Formula	Space group	System	Method	Remark	Result	lab value
C1 N4 Nb2 Ta3	P6̄m2	-	WC	-	density of states within about 0.2 eV of the Fermi level 0.302 states/eV per atom	-
Fe1 Mn2 Si1	P4/mmm	-	vdW-DF-cx	-	density of states within about 0.2 eV of the Fermi level 0.957 states/eV per atom; mean Fermi velocity 2.693 10⁵ m/s; spin polarisation near the Fermi level -14.75 %; largest spin moment on one atom 1.991 μB	-
Ag1 Al6 Cu1	Fm3̄m	-	LDA (VWN)	doubtful	density of states within about 0.2 eV of the Fermi level 0.409 states/eV per atom	-
SnTa2S4Se2	C2/m	-	rVV10	-	density of states within about 0.2 eV of the Fermi level 0.238 states/eV per atom; shear modulus (Hill average) 21.85 GPa; Young's modulus (Hill average) 55.42 GPa; Poisson's ratio (Hill average) 0.268	-
Ge1 Sn9	R3m	(0001) biaxial strain, ε = -1.5%	LDA	-	density of states within about 0.2 eV of the Fermi level 0.048 states/eV per atom; energy relative to the unstrained cell 4.955 meV/atom; mean in-plane stress, positive in tension -1.693 GPa	-
SrAgSi	I-4m2	-	r2SCAN+D3(BJ)	-	density of states within about 0.2 eV of the Fermi level 0.593 states/eV per atom	-
rock-salt GaAs	Fm3̄m	-	r2SCAN	-	density of states within about 0.2 eV of the Fermi level 0.529 states/eV per atom; mean Fermi velocity 9.389 10⁵ m/s; energy relative to the zinc blende structure 416.4 meV/atom	-
Ir2RhPt	Pmm2	-	PBEsol	-	density of states within about 0.2 eV of the Fermi level 1.049 states/eV per atom; mean Fermi velocity 4.522 10⁵ m/s; shear modulus (Hill average) 186.9 GPa; Young's modulus (Hill average) 473.6 GPa; Drude plasma energy (mean over directions) 7.818 eV; resistivity times mean free path, ρλ (mean over directions) 4.990 10⁻¹⁶ Ω m²	-
Ca2 Pd3 Si1	R3̄m	(112̄0) biaxial strain, ε = +2%	HSE06	-	density of states within about 0.2 eV of the Fermi level 0.193 states/eV per atom; energy relative to the unstrained cell 8.365 meV/atom; mean in-plane stress, positive in tension 3.580 GPa	-
Mg1 Sn1 Zn1 Zr1	Pmmm	-	HSEsol	-	density of states within about 0.2 eV of the Fermi level 0.271 states/eV per atom; mean Fermi velocity 7.738 10⁵ m/s	-
W2ReS5Te	Cm	-	HSE06+D3(BJ)	-	density of states within about 0.2 eV of the Fermi level 0.237 states/eV per atom	-
rutile WO2	P42/mnm	+0.5% biaxial strain in the (100) plane	revTPSS	-	density of states within about 0.2 eV of the Fermi level 0.252 states/eV per atom	-
S2 Se1 Te1 Zr2	P3m1	in the unit cell of Pt₂S₂SeTe	TM	-	density of states within about 0.2 eV of the Fermi level 0.225 states/eV per atom	-
Co1 Mn8	I4/mmm	-	PBEsol	not the ground state; doubtful	density of states within about 0.2 eV of the Fermi level 1.570 states/eV per atom; shear modulus (Hill average) 139.8 GPa; Young's modulus (Hill average) 364.7 GPa; elastic constant C11 530.3 GPa; elastic constant C12 146.7 GPa; elastic constant C13 253.1 GPa	-
Y3B2	R-3m	-	rVV10	-	density of states within about 0.2 eV of the Fermi level 1.147 states/eV per atom	-
Rh3Ag	Cmmm	on the lattice of Pd3Ag	rev-vdW-DF2	-	density of states within about 0.2 eV of the Fermi level 1.897 states/eV per atom; mean Fermi velocity 2.826 10⁵ m/s	-
VMo3Ru4	P-6m2	-	HISS	-	density of states within about 0.2 eV of the Fermi level 0.649 states/eV per atom; spin polarisation near the Fermi level 4.20 %; largest spin moment on one atom 2.110 μB	-
L12 ZrAl3	Pm-3m	-	PBEsol	-	density of states within about 0.2 eV of the Fermi level 0.459 states/eV per atom; mean Fermi velocity 7.128 10⁵ m/s; shear modulus (Hill average) 71.22 GPa; Young's modulus (Hill average) 175.6 GPa; elastic constant C11 189.4 GPa; elastic constant C12 69.41 GPa	ZrAl3 (tetragonal, I4/mmm): Young's modulus 196 GPa
Mo5 Nb1 Ta2	I4/mmm	-	HSE06	-	density of states within about 0.2 eV of the Fermi level 0.408 states/eV per atom	-
Mo1 W5	P3̄m1	in the unit cell of Ta₅Mo	HSE06	-	density of states within about 0.2 eV of the Fermi level 0.322 states/eV per atom	-
Ga1 Nb1	Cmcm	(010) biaxial strain, ε = -1%	LDA	doubtful: the average over energy may be far from the value at the Fermi level itself, and can even change the other way	density of states within about 0.2 eV of the Fermi level 0.256 states/eV per atom	-
Ca1 Ge2 Zn2	I4/mmm	-	r2SCAN+SOC	-	density of states within about 0.2 eV of the Fermi level 0.236 states/eV per atom	-
Ca1 N2	I4/mmm	-	r2SCAN	-	density of states within about 0.2 eV of the Fermi level 0.428 states/eV per atom; mean Fermi velocity 5.642 10⁵ m/s; Drude plasma energy (mean over directions) 5.553 eV; Drude plasma energy (in the basal plane) 4.604 eV; Drude plasma energy (along c) 7.078 eV; resistivity times mean free path, ρλ (mean over directions) 10.01 10⁻¹⁶ Ω m²	-
Ca1 In1 Li2 S4	I4̄2m	-	PBEsol+SOC	-	density of states within about 0.2 eV of the Fermi level 0.851 states/eV per atom	-
Au1 Pt1 Ru1 Ti1	Pmmm	-	TPSS	-	density of states within about 0.2 eV of the Fermi level 0.684 states/eV per atom; mean Fermi velocity 3.254 10⁵ m/s	-
Al4 Sc1 Y1	F4̄3m	-	r2SCAN+D3(BJ)	-	density of states within about 0.2 eV of the Fermi level 0.580 states/eV per atom	-
Bi1 Hf1 Ni1	F4̄3m	(110) biaxial strain, ε = +1.5%	PBEsol	-	density of states within about 0.2 eV of the Fermi level 0.596 states/eV per atom; mean Fermi velocity 4.722 10⁵ m/s; energy relative to the unstrained cell 4.365 meV/atom; mean in-plane stress, positive in tension 2.278 GPa	-
B1 InN	-	-	optB88-vdW	-	density of states within about 0.2 eV of the Fermi level 0.141 states/eV per atom	-
TiFeCoGa	F-43m	on the lattice of TiFeCoAl	PBEsol	-	density of states within about 0.2 eV of the Fermi level 0.194 states/eV per atom; mean Fermi velocity 2.333 10⁵ m/s; largest spin moment on one atom 0.000 μB	-
Pt1 Rh1 Ru4	P6̄m2	-	LDA+SOC	-	density of states within about 0.2 eV of the Fermi level 1.014 states/eV per atom	-
ScAgSn	P63mc	-	BLYP	-	density of states within about 0.2 eV of the Fermi level 0.234 states/eV per atom	-
Zr2Ti2GeSi	P4mm	+2% biaxial strain in the (001) plane, other dimensions held	rVV10	-	density of states within about 0.2 eV of the Fermi level 0.934 states/eV per atom; energy relative to the unstrained cell 12.54 meV/atom; mean in-plane stress, positive in tension 5.352 GPa	-